Relaxed structures from a DFT study of the reaction O-In(acac)2* + H2O → O-In(OH)(acac)* + Hacac (co-reactant's ligand exchange; following O-H* + In(acac)3 → O-In(acac)2* + Hacac; the grafted In is bonded to one O and one OH of the surface) on hydroxylated rutile SnO2(110), with 4.7 terminal OH and 4.7 bridging OH per nm²

They can include metastable forms and reference structures, such as a clean host or a free molecule. Learned potentials proposed many of the starting structures, and made any amorphous part.

A slab (C10H37InO112Sn48), relaxed in r2SCAN+rVV10 with the first 90 atoms held:
208
Lattice="11.7086 0 0 4.0184 10.9974 0 0 0 32.5" pbc="T T F"
H 0.828 0.143 6.003
H 3.453 1.976 6.006
H 6.062 3.806 6
H 8.692 5.643 6.003
H 11.317 7.475 6.007
H 13.927 9.304 6.001
O 2.922 1.295 6.444
O 5.537 3.125 6.444
O 8.164 4.962 6.444
O 10.786 6.794 6.445
O 13.402 8.622 6.445
O 4.319 10.459 6.444
H 6.565 1.755 6.693
H 9.187 3.588 6.692
H 11.807 5.422 6.694
H 2.718 7.256 6.695
H 5.341 9.089 6.694
H 7.963 10.921 6.693
O 7.095 1.01 7.107
O 9.716 2.843 7.107
O 12.337 4.676 7.109
O 3.249 6.51 7.108
O 5.871 8.343 7.108
O 8.492 10.176 7.108
O 9.669 0.12 8.24
O 12.29 1.953 8.241
O 3.202 3.786 8.242
O 5.824 5.618 8.24
O 8.445 7.452 8.241
O 11.066 9.284 8.242
Sn 2.659 1.777 8.392
Sn 5.279 3.61 8.392
Sn 7.901 5.443 8.391
Sn 10.522 7.275 8.392
Sn 13.143 9.109 8.392
Sn 4.056 10.942 8.392
Sn 8.5 1.793 8.464
Sn 11.122 3.626 8.466
Sn 2.034 5.459 8.466
Sn 4.655 7.292 8.465
Sn 7.277 9.125 8.466
Sn 9.898 10.958 8.466
O 4.719 1.633 8.638
O 7.339 3.466 8.635
O 9.961 5.299 8.638
O 12.582 7.132 8.638
O 3.494 8.965 8.635
O 6.116 10.798 8.637
O 7.262 0.776 9.745
O 9.883 2.609 9.745
O 12.504 4.442 9.746
O 3.417 6.274 9.746
O 6.038 8.107 9.745
O 8.659 9.94 9.746
O 11.658 0.071 10.449
O 5.192 3.738 10.449
O 7.813 5.57 10.449
O 2.571 1.904 10.45
O 10.434 7.403 10.45
O 13.056 9.236 10.45
Sn 1.314 0.911 11.747
O 5.114 1.058 11.712
Sn 3.936 2.744 11.747
O 7.735 2.891 11.712
Sn 6.556 4.577 11.747
O 10.356 4.724 11.713
Sn 9.178 6.41 11.747
O 12.977 6.557 11.713
Sn 11.799 8.243 11.747
O 3.89 8.39 11.713
Sn 14.42 10.076 11.748
O 6.511 10.223 11.714
Sn 7.173 0.904 11.802
Sn 9.794 2.737 11.802
Sn 12.415 4.57 11.802
Sn 3.328 6.403 11.802
Sn 5.949 8.236 11.802
Sn 8.57 10.069 11.802
O 9.226 0.759 11.857
O 11.847 2.592 11.857
O 2.76 4.425 11.858
O 5.381 6.258 11.858
O 8.002 8.091 11.858
O 10.623 9.924 11.857
O 2.657 1.782 13.054
O 5.278 3.615 13.054
O 7.899 5.448 13.054
O 10.52 7.28 13.054
O 13.141 9.114 13.054
O 4.054 10.947 13.054
O 7.122 0.971 13.845
O 9.748 2.808 13.844
O 12.373 4.639 13.849
O 5.901 8.294 13.85
O 8.526 10.133 13.847
O 3.286 6.466 13.853
O 12.262 1.998 15.045
Sn 11.7 0.015 15.1
O 9.646 0.162 15.052
Sn 2.604 1.843 15.105
Sn 8.47 1.844 15.146
Sn 5.23 3.682 15.093
O 3.173 3.824 15.065
Sn 7.856 5.514 15.097
O 5.8 5.664 15.059
Sn 10.474 7.348 15.101
O 8.42 7.494 15.055
Sn 7.239 9.172 15.146
Sn 13.097 9.181 15.104
O 11.04 9.327 15.06
Sn 5.842 0.01 15.157
O 4.664 1.695 15.184
O 7.289 3.53 15.18
Sn 11.093 3.681 15.152
O 9.914 5.364 15.177
Sn 13.713 5.511 15.158
O 12.532 7.195 15.191
Sn 4.622 7.343 15.168
O 3.446 9.026 15.181
O 6.066 10.857 15.171
O 7.211 0.855 16.437
O 9.831 2.695 16.441
O 12.444 4.54 16.46
O 3.352 6.363 16.467
O 5.971 8.222 16.466
O 8.583 10.017 16.454
O 5.148 3.799 17.142
O 7.791 5.629 17.149
O 11.648 0.108 17.15
O 2.508 1.915 17.165
O 10.404 7.453 17.163
O 13.044 9.274 17.16
O 5.071 1.11 18.229
O 7.687 2.952 18.265
O 10.309 4.785 18.281
Sn 3.905 2.768 18.395
Sn 6.535 4.614 18.415
Sn 9.148 6.454 18.438
O 12.959 6.619 18.382
Sn 11.782 8.286 18.437
O 3.835 8.429 18.361
Sn 14.404 10.142 18.444
O 6.467 10.26 18.427
Sn 1.256 0.939 18.493
Sn 7.132 0.965 18.491
Sn 9.75 2.807 18.496
Sn 12.374 4.634 18.521
Sn 3.306 6.443 18.533
Sn 5.894 8.299 18.532
Sn 8.54 10.126 18.51
O 9.197 0.822 18.595
O 11.823 2.636 18.646
O 2.732 4.431 18.626
O 5.403 6.292 18.565
O 10.601 9.951 18.592
O 7.974 8.123 18.684
O 13.075 9.229 19.744
O 2.708 1.757 19.795
O 5.304 3.564 19.778
O 7.928 5.399 19.797
O 10.553 7.238 19.806
O 4.037 10.928 19.791
H 3.243 1.026 20.208
H 5.845 2.814 20.17
H 8.451 4.652 20.205
H 11.068 6.479 20.205
O 6.845 1.423 20.443
O 8.48 10.677 20.45
O 9.482 3.244 20.465
O 12.057 5.026 20.484
O 3.393 6.583 20.53
O 5.582 8.436 20.589
H 13.454 8.993 20.643
H 6.233 0.76 20.806
H 11.465 4.342 20.832
H 5.045 7.64 20.796
H 8.945 2.543 20.863
H 3.198 5.719 20.91
H 7.954 10.114 21.031
In 4.528 10.032 21.674
H 12.685 6.789 21.864
O 14.345 8.988 21.93
H 4.089 2.261 22.031
O 2.272 0.135 22.128
H 11.921 8.315 22.329
O 11.16 0.629 22.655
C 12.63 7.55 22.651
C 2.368 1.246 22.758
H 10.195 3.189 22.805
C 13.991 8.139 22.828
C 3.767 1.757 22.948
H 4.448 0.924 23.119
C 11.647 1.692 23.15
C 1.304 2.007 23.24
O 5.059 8.968 23.47
H 12.268 7.073 23.56
C 10.642 2.68 23.665
H 1.557 2.941 23.722
H 3.831 2.473 23.765
C 3.073 7.732 23.899
H 9.841 2.15 24.18
C 4.391 8.137 24.156
H 11.087 3.426 24.321
H 2.634 7.019 24.581
H 6.018 7.056 24.985
C 5.116 7.559 25.339
H 4.507 6.86 25.907
H 5.441 8.375 25.987

A slab (C10H37InO112Sn48), relaxed in r2SCAN+rVV10 with the first 90 atoms held:
208
Lattice="11.7086 0 0 4.0184 10.9974 0 0 0 32.5" pbc="T T F"
H 0.828 0.143 6.003
H 3.453 1.976 6.006
H 6.062 3.806 6
H 8.692 5.643 6.003
H 11.317 7.475 6.007
H 13.927 9.304 6.001
O 2.922 1.295 6.444
O 5.537 3.125 6.444
O 8.164 4.962 6.444
O 10.786 6.794 6.445
O 13.402 8.622 6.445
O 4.319 10.459 6.444
H 6.565 1.755 6.693
H 9.187 3.588 6.692
H 11.807 5.422 6.694
H 2.718 7.256 6.695
H 5.341 9.089 6.694
H 7.963 10.921 6.693
O 7.095 1.01 7.107
O 9.716 2.843 7.107
O 12.337 4.676 7.109
O 3.249 6.51 7.108
O 5.871 8.343 7.108
O 8.492 10.176 7.108
O 9.669 0.12 8.24
O 12.29 1.953 8.241
O 3.202 3.786 8.242
O 5.824 5.618 8.24
O 8.445 7.452 8.241
O 11.066 9.284 8.242
Sn 2.659 1.777 8.392
Sn 5.279 3.61 8.392
Sn 7.901 5.443 8.391
Sn 10.522 7.275 8.392
Sn 13.143 9.109 8.392
Sn 4.056 10.942 8.392
Sn 8.5 1.793 8.464
Sn 11.122 3.626 8.466
Sn 2.034 5.459 8.466
Sn 4.655 7.292 8.465
Sn 7.277 9.125 8.466
Sn 9.898 10.958 8.466
O 4.719 1.633 8.638
O 7.339 3.466 8.635
O 9.961 5.299 8.638
O 12.582 7.132 8.638
O 3.494 8.965 8.635
O 6.116 10.798 8.637
O 7.262 0.776 9.745
O 9.883 2.609 9.745
O 12.504 4.442 9.746
O 3.417 6.274 9.746
O 6.038 8.107 9.745
O 8.659 9.94 9.746
O 11.658 0.071 10.449
O 5.192 3.738 10.449
O 7.813 5.57 10.449
O 2.571 1.904 10.45
O 10.434 7.403 10.45
O 13.056 9.236 10.45
Sn 1.314 0.911 11.747
O 5.114 1.058 11.712
Sn 3.936 2.744 11.747
O 7.735 2.891 11.712
Sn 6.556 4.577 11.747
O 10.356 4.724 11.713
Sn 9.178 6.41 11.747
O 12.977 6.557 11.713
Sn 11.799 8.243 11.747
O 3.89 8.39 11.713
Sn 14.42 10.076 11.748
O 6.511 10.223 11.714
Sn 7.173 0.904 11.802
Sn 9.794 2.737 11.802
Sn 12.415 4.57 11.802
Sn 3.328 6.403 11.802
Sn 5.949 8.236 11.802
Sn 8.57 10.069 11.802
O 9.226 0.759 11.857
O 11.847 2.592 11.857
O 2.76 4.425 11.858
O 5.381 6.258 11.858
O 8.002 8.091 11.858
O 10.623 9.924 11.857
O 2.657 1.782 13.054
O 5.278 3.615 13.054
O 7.899 5.448 13.054
O 10.52 7.28 13.054
O 13.141 9.114 13.054
O 4.054 10.947 13.054
O 7.125 0.961 13.849
O 9.751 2.802 13.846
O 3.283 6.461 13.849
O 5.909 8.292 13.846
O 12.374 4.636 13.851
O 8.536 10.129 13.851
Sn 11.703 0.017 15.097
O 9.647 0.16 15.066
Sn 2.609 1.839 15.11
Sn 8.467 1.842 15.149
O 12.267 1.999 15.053
Sn 5.229 3.676 15.098
O 3.173 3.822 15.07
Sn 7.856 5.511 15.092
O 5.798 5.66 15.066
Sn 10.477 7.343 15.098
O 8.422 7.494 15.063
Sn 7.25 9.177 15.146
Sn 13.099 9.178 15.099
O 11.041 9.323 15.072
Sn 5.842 0.005 15.174
O 4.666 1.691 15.179
O 7.287 3.527 15.175
Sn 11.093 3.679 15.157
O 9.914 5.361 15.168
Sn 13.712 5.507 15.162
O 12.535 7.193 15.181
Sn 4.621 7.341 15.15
O 3.449 9.027 15.175
O 6.068 10.855 15.16
O 7.199 0.866 16.448
O 9.828 2.698 16.443
O 5.964 8.229 16.444
O 12.442 4.546 16.469
O 3.348 6.38 16.461
O 8.567 10.036 16.479
O 11.669 0.108 17.147
O 5.148 3.762 17.149
O 7.802 5.605 17.139
O 2.534 1.891 17.172
O 10.423 7.427 17.157
O 13.06 9.254 17.153
O 5.064 1.096 18.327
O 7.686 2.935 18.268
O 10.316 4.781 18.287
Sn 3.899 2.765 18.436
Sn 6.541 4.597 18.4
Sn 9.155 6.44 18.426
O 12.972 6.63 18.402
Sn 11.781 8.282 18.428
O 3.855 8.433 18.394
Sn 14.41 10.142 18.413
Sn 1.265 0.955 18.503
Sn 7.135 0.951 18.508
Sn 9.747 2.806 18.501
Sn 12.379 4.638 18.536
O 5.406 6.276 18.514
Sn 3.314 6.445 18.527
Sn 5.924 8.269 18.485
O 10.618 9.943 18.549
O 6.458 10.249 18.488
O 9.206 0.814 18.582
O 2.738 4.452 18.61
O 7.979 8.096 18.626
Sn 8.532 10.127 18.564
O 11.811 2.643 18.655
O 13.084 9.237 19.738
O 2.672 1.788 19.764
O 5.307 3.602 19.782
O 7.93 5.395 19.786
O 10.547 7.249 19.807
O 4.02 10.932 19.78
H 5.812 2.873 20.231
H 8.455 4.648 20.197
H 11.067 6.488 20.207
O 6.903 1.381 20.471
O 9.448 3.226 20.468
O 12.06 5.089 20.487
O 3.483 6.568 20.543
O 5.652 8.288 20.565
H 13.493 8.995 20.602
O 8.568 10.28 20.561
H 2.611 2.193 20.707
H 4.995 7.555 20.712
H 6.284 0.73 20.842
H 8.823 2.576 20.824
H 11.54 4.384 20.902
H 3.545 5.659 20.872
H 8.715 9.401 20.929
In 4.773 9.956 21.485
O 2.93 3.14 21.853
O 14.527 9.167 21.916
H 12.691 7.215 22.032
O 1.309 0.853 22.131
H 10.315 0.902 22.074
H 12.062 8.785 22.539
C 12.193 1.687 22.681
C 2.116 3.568 22.696
H 2.495 5.657 22.71
C 12.73 7.97 22.828
C 14.133 8.478 22.929
C 10.81 1.208 23.002
C 12.568 2.974 23.007
C 2.495 4.832 23.422
O 5.277 9.187 23.418
H 10.204 1.98 23.471
H 11.869 3.56 23.588
H 10.853 0.337 23.665
H 3.516 4.729 23.796
H 12.383 7.517 23.753
C 3.203 8.19 24.045
H 13.532 5.071 24.245
C 4.558 8.52 24.224
H 14.444 7.61 24.827
H 6.022 7.317 25.168
C 5.264 8.048 25.461
H 5.792 8.888 25.915
H 4.589 7.595 26.183

A slab (C10H37InO112Sn48), relaxed in r2SCAN+rVV10 with the first 90 atoms held:
208
Lattice="11.7086 0 0 4.0184 10.9974 0 0 0 32.5" pbc="T T F"
H 0.828 0.143 6.003
H 3.453 1.976 6.006
H 6.062 3.806 6
H 8.692 5.643 6.003
H 11.317 7.475 6.007
H 13.927 9.304 6.001
O 2.922 1.295 6.444
O 5.537 3.125 6.444
O 8.164 4.962 6.444
O 10.786 6.794 6.445
O 13.402 8.622 6.445
O 4.319 10.459 6.444
H 6.565 1.755 6.693
H 9.187 3.588 6.692
H 11.807 5.422 6.694
H 2.718 7.256 6.695
H 5.341 9.089 6.694
H 7.963 10.921 6.693
O 7.095 1.01 7.107
O 9.716 2.843 7.107
O 12.337 4.676 7.109
O 3.249 6.51 7.108
O 5.871 8.343 7.108
O 8.492 10.176 7.108
O 9.669 0.12 8.24
O 12.29 1.953 8.241
O 3.202 3.786 8.242
O 5.824 5.618 8.24
O 8.445 7.452 8.241
O 11.066 9.284 8.242
Sn 2.659 1.777 8.392
Sn 5.279 3.61 8.392
Sn 7.901 5.443 8.391
Sn 10.522 7.275 8.392
Sn 13.143 9.109 8.392
Sn 4.056 10.942 8.392
Sn 8.5 1.793 8.464
Sn 11.122 3.626 8.466
Sn 2.034 5.459 8.466
Sn 4.655 7.292 8.465
Sn 7.277 9.125 8.466
Sn 9.898 10.958 8.466
O 4.719 1.633 8.638
O 7.339 3.466 8.635
O 9.961 5.299 8.638
O 12.582 7.132 8.638
O 3.494 8.965 8.635
O 6.116 10.798 8.637
O 7.262 0.776 9.745
O 9.883 2.609 9.745
O 12.504 4.442 9.746
O 3.417 6.274 9.746
O 6.038 8.107 9.745
O 8.659 9.94 9.746
O 11.658 0.071 10.449
O 5.192 3.738 10.449
O 7.813 5.57 10.449
O 2.571 1.904 10.45
O 10.434 7.403 10.45
O 13.056 9.236 10.45
Sn 1.314 0.911 11.747
O 5.114 1.058 11.712
Sn 3.936 2.744 11.747
O 7.735 2.891 11.712
Sn 6.556 4.577 11.747
O 10.356 4.724 11.713
Sn 9.178 6.41 11.747
O 12.977 6.557 11.713
Sn 11.799 8.243 11.747
O 3.89 8.39 11.713
Sn 14.42 10.076 11.748
O 6.511 10.223 11.714
Sn 7.173 0.904 11.802
Sn 9.794 2.737 11.802
Sn 12.415 4.57 11.802
Sn 3.328 6.403 11.802
Sn 5.949 8.236 11.802
Sn 8.57 10.069 11.802
O 9.226 0.759 11.857
O 11.847 2.592 11.857
O 2.76 4.425 11.858
O 5.381 6.258 11.858
O 8.002 8.091 11.858
O 10.623 9.924 11.857
O 2.657 1.782 13.054
O 5.278 3.615 13.054
O 7.899 5.448 13.054
O 10.52 7.28 13.054
O 13.141 9.114 13.054
O 4.054 10.947 13.054
O 7.123 0.97 13.844
O 9.748 2.808 13.843
O 12.373 4.639 13.848
O 5.901 8.293 13.849
O 8.526 10.133 13.847
O 3.286 6.466 13.853
O 12.263 1.998 15.045
Sn 11.7 0.015 15.1
O 9.646 0.162 15.052
Sn 2.604 1.843 15.105
Sn 8.47 1.844 15.146
Sn 5.23 3.682 15.094
O 3.173 3.823 15.065
Sn 7.856 5.513 15.097
O 5.8 5.664 15.059
Sn 10.474 7.348 15.101
O 8.42 7.494 15.055
Sn 7.24 9.172 15.146
Sn 13.097 9.181 15.105
O 11.04 9.327 15.06
Sn 5.842 0.01 15.158
O 4.664 1.695 15.184
O 7.289 3.529 15.18
Sn 11.093 3.681 15.152
O 9.914 5.364 15.176
Sn 13.713 5.511 15.158
O 12.532 7.195 15.19
Sn 4.623 7.343 15.169
O 3.446 9.026 15.18
O 6.066 10.857 15.17
O 7.211 0.855 16.437
O 9.832 2.696 16.44
O 12.444 4.54 16.46
O 3.352 6.363 16.467
O 5.971 8.222 16.466
O 8.583 10.017 16.454
O 11.649 0.108 17.15
O 5.148 3.798 17.142
O 7.792 5.628 17.149
O 2.509 1.914 17.166
O 10.405 7.451 17.163
O 13.046 9.273 17.159
O 5.072 1.11 18.23
O 7.687 2.952 18.264
O 10.31 4.784 18.282
Sn 3.905 2.768 18.397
Sn 6.535 4.614 18.415
Sn 9.148 6.453 18.439
O 12.959 6.618 18.382
Sn 11.783 8.285 18.436
O 3.836 8.429 18.361
Sn 14.406 10.142 18.444
O 6.468 10.26 18.431
Sn 1.257 0.938 18.494
Sn 7.133 0.964 18.491
Sn 9.75 2.807 18.495
Sn 12.374 4.633 18.522
Sn 3.307 6.443 18.534
Sn 5.895 8.299 18.533
Sn 8.541 10.125 18.511
O 9.198 0.822 18.592
O 11.823 2.636 18.647
O 2.732 4.43 18.626
O 5.403 6.292 18.565
O 10.603 9.951 18.588
O 7.974 8.122 18.682
O 13.075 9.23 19.741
O 2.708 1.757 19.798
O 5.305 3.564 19.778
O 7.928 5.399 19.797
O 10.553 7.238 19.805
O 4.039 10.926 19.791
H 3.241 1.026 20.211
H 5.847 2.816 20.171
H 8.451 4.651 20.205
H 11.068 6.48 20.205
O 6.851 1.42 20.445
O 9.479 3.243 20.464
O 12.059 5.027 20.485
O 3.395 6.584 20.531
O 8.49 10.671 20.452
O 5.584 8.434 20.59
H 13.452 8.999 20.643
H 6.243 0.755 20.808
H 11.469 4.343 20.834
H 5.051 7.637 20.799
H 8.94 2.543 20.861
H 3.181 5.726 20.917
H 7.957 10.116 21.034
In 4.531 10.029 21.675
H 12.666 6.812 21.87
O 14.339 8.999 21.928
H 4.188 2.103 22.037
O 2.287 0.111 22.127
H 11.905 8.346 22.314
O 11.182 0.645 22.644
C 12.608 7.581 22.65
C 2.397 1.217 22.766
H 10.231 3.193 22.768
C 13.971 8.164 22.834
C 3.804 1.694 22.976
C 11.681 1.703 23.138
H 4.443 0.851 23.243
C 1.342 1.995 23.24
O 5.046 8.964 23.476
C 10.687 2.71 23.637
H 12.234 7.114 23.559
H 3.865 2.47 23.737
H 1.607 2.925 23.725
C 3.04 7.765 23.916
H 9.889 2.2 24.178
C 4.364 8.155 24.173
H 11.143 3.472 24.265
H 2.589 7.068 24.607
H 5.948 7.02 25.009
C 5.078 7.578 25.362
H 4.446 6.926 25.959
H 5.455 8.395 25.981

A slab (C5H31InO111Sn48), relaxed in r2SCAN+rVV10 with the first 90 atoms held:
196
Lattice="11.7086 0 0 4.0184 10.9974 0 0 0 32.5" pbc="T T F"
H 0.828 0.143 6.003
H 3.453 1.976 6.006
H 6.062 3.806 6
H 8.692 5.643 6.003
H 11.317 7.475 6.007
H 13.927 9.304 6.001
O 2.922 1.295 6.444
O 5.537 3.125 6.444
O 8.164 4.962 6.444
O 10.786 6.794 6.445
O 13.402 8.622 6.445
O 4.319 10.459 6.444
H 6.565 1.755 6.693
H 9.187 3.588 6.692
H 11.807 5.422 6.694
H 2.718 7.256 6.695
H 5.341 9.089 6.694
H 7.963 10.921 6.693
O 7.095 1.01 7.107
O 9.716 2.843 7.107
O 12.337 4.676 7.109
O 3.249 6.51 7.108
O 5.871 8.343 7.108
O 8.492 10.176 7.108
O 9.669 0.12 8.24
O 12.29 1.953 8.241
O 3.202 3.786 8.242
O 5.824 5.618 8.24
O 8.445 7.452 8.241
O 11.066 9.284 8.242
Sn 2.659 1.777 8.392
Sn 5.279 3.61 8.392
Sn 7.901 5.443 8.391
Sn 10.522 7.275 8.392
Sn 13.143 9.109 8.392
Sn 4.056 10.942 8.392
Sn 8.5 1.793 8.464
Sn 11.122 3.626 8.466
Sn 2.034 5.459 8.466
Sn 4.655 7.292 8.465
Sn 7.277 9.125 8.466
Sn 9.898 10.958 8.466
O 4.719 1.633 8.638
O 7.339 3.466 8.635
O 9.961 5.299 8.638
O 12.582 7.132 8.638
O 3.494 8.965 8.635
O 6.116 10.798 8.637
O 7.262 0.776 9.745
O 9.883 2.609 9.745
O 12.504 4.442 9.746
O 3.417 6.274 9.746
O 6.038 8.107 9.745
O 8.659 9.94 9.746
O 11.658 0.071 10.449
O 5.192 3.738 10.449
O 7.813 5.57 10.449
O 2.571 1.904 10.45
O 10.434 7.403 10.45
O 13.056 9.236 10.45
Sn 1.314 0.911 11.747
O 5.114 1.058 11.712
Sn 3.936 2.744 11.747
O 7.735 2.891 11.712
Sn 6.556 4.577 11.747
O 10.356 4.724 11.713
Sn 9.178 6.41 11.747
O 12.977 6.557 11.713
Sn 11.799 8.243 11.747
O 3.89 8.39 11.713
Sn 14.42 10.076 11.748
O 6.511 10.223 11.714
Sn 7.173 0.904 11.802
Sn 9.794 2.737 11.802
Sn 12.415 4.57 11.802
Sn 3.328 6.403 11.802
Sn 5.949 8.236 11.802
Sn 8.57 10.069 11.802
O 9.226 0.759 11.857
O 11.847 2.592 11.857
O 2.76 4.425 11.858
O 5.381 6.258 11.858
O 8.002 8.091 11.858
O 10.623 9.924 11.857
O 2.657 1.782 13.054
O 5.278 3.615 13.054
O 7.899 5.448 13.054
O 10.52 7.28 13.054
O 13.141 9.114 13.054
O 4.054 10.947 13.054
O 7.13 0.961 13.847
O 9.743 2.808 13.846
O 12.363 4.642 13.845
O 3.282 6.473 13.846
O 5.911 8.293 13.848
O 8.533 10.125 13.851
O 12.265 1.998 15.041
O 3.174 3.83 15.045
Sn 11.705 0.019 15.102
O 9.648 0.165 15.063
Sn 2.611 1.846 15.101
Sn 5.223 3.676 15.114
Sn 7.85 5.51 15.097
Sn 13.709 5.509 15.147
O 5.793 5.659 15.071
Sn 4.626 7.347 15.149
Sn 10.475 7.345 15.098
O 8.419 7.492 15.06
Sn 13.101 9.183 15.099
O 11.043 9.326 15.071
Sn 5.844 0.008 15.157
O 4.671 1.69 15.171
Sn 8.464 1.844 15.151
O 7.281 3.527 15.186
Sn 11.09 3.676 15.153
O 9.909 5.361 15.186
O 12.534 7.198 15.186
O 3.451 9.03 15.175
Sn 7.246 9.174 15.15
O 6.072 10.854 15.166
O 7.19 0.867 16.448
O 9.82 2.695 16.444
O 12.447 4.532 16.448
O 3.361 6.37 16.441
O 5.977 8.215 16.462
O 8.582 10.03 16.469
O 2.55 1.921 17.138
O 11.679 0.115 17.153
O 5.121 3.75 17.182
O 7.764 5.616 17.15
O 10.395 7.456 17.155
O 13.065 9.283 17.155
O 7.679 2.941 18.266
O 10.308 4.787 18.292
O 12.936 6.618 18.284
O 3.872 8.451 18.329
O 5.059 1.076 18.379
Sn 6.511 4.598 18.422
Sn 9.147 6.434 18.421
Sn 11.793 8.284 18.41
Sn 14.423 10.146 18.436
Sn 1.294 0.992 18.479
Sn 7.13 0.965 18.505
Sn 3.86 2.751 18.51
Sn 9.742 2.802 18.501
Sn 12.376 4.635 18.512
Sn 3.29 6.463 18.484
Sn 5.915 8.283 18.521
Sn 8.554 10.102 18.528
O 6.493 10.251 18.517
O 9.195 0.794 18.607
O 11.792 2.661 18.61
O 2.739 4.484 18.626
O 5.366 6.285 18.633
O 7.975 8.09 18.643
O 10.645 9.948 18.577
O 2.595 1.833 19.78
O 5.312 3.577 19.82
O 7.921 5.394 19.788
O 10.543 7.267 19.798
O 13.195 9.068 19.8
O 4.027 10.991 19.766
H 5.84 2.845 20.236
H 8.444 4.643 20.197
H 11.069 6.521 20.21
H 13.728 8.319 20.187
O 6.946 1.412 20.477
O 9.432 3.22 20.464
O 12.126 5.133 20.467
O 3.087 6.903 20.451
O 5.624 8.419 20.603
O 8.709 10.125 20.571
H 8.808 2.557 20.802
H 4.969 7.729 20.83
H 9.008 9.249 20.847
H 6.423 0.715 20.899
H 11.644 4.428 20.92
H 2.595 6.197 20.893
H 2.691 0.973 21.031
H 7.508 10.645 21.331
In 4.862 10.226 21.497
O 2.7 0.186 21.697
H 12.92 7.75 22.367
O 3.603 8.963 22.596
O 11.755 0.785 22.711
H 10.127 2.815 22.766
C 14.161 9.327 23.045
C 10.562 0.782 23.161
C 13.216 8.2 23.318
C 13.769 10.641 23.293
C 10.043 2.115 23.601
H 12.767 10.791 23.669
H 12.324 8.526 23.848
H 9.011 2.069 23.941
H 13.728 7.424 23.887
H 10.677 2.491 24.407
